Simulation summary

## Bi4CdTe7 (P-3m1, #164), pressurized to 4 GPa
rev-vdW-DF2 results
lattice parameter a: 4.314 Å
lattice constant c: 22.96 Å
volumetric mass density: 8.262 g/cc
average nearest-neighbor distance: 3.036 Å
mean Cd-site bond distance (CN = 6): 2.975 Å